- PbSO3 in P21/m, (010) surface, 5.4 Å film: SevenNet-0 (machine-learned potential) surface energy 0.24 J/m2
- L10 FeNi in P4/mmm, (110) surface, 8.7 Å film: DFT (PBE) net magnetic moment 1.71 μB/atom
- tetragonal Bi1 P1 Pd2 Sr1 in I4mm: r2SCAN meta-GGA volume 21.9 Å³/atom
- In3PAs2 in Pmm2, Ge substituting for P, 1 in 4: SCAN (remark: doubtful: it includes the strain energy of another functional's geometry) substitution energy 1.34 eV
- CsTl3Sn2Cl12 in P-4m2: DFT (PBEsol) formation energy -1.20 eV/atom
- hexagonal Ca1 Eu1 in P6̄m2: DFT (PBE) (remark: without LO-TO splitting) highest zone-center phonon frequency 123 cm-1
- trigonal Al2 As1 P1 (112̄0) in P3m1, 9.9 Å thick: LAK computed smallest direct gap 2.414 eV
- orthorhombic Fe3 Ni1 Pd1 Pt1 in Amm2: MACE-MPA-0 (machine-learned potential) lowest optical phonon at the zone centre (negative if imaginary) 103.7 cm⁻¹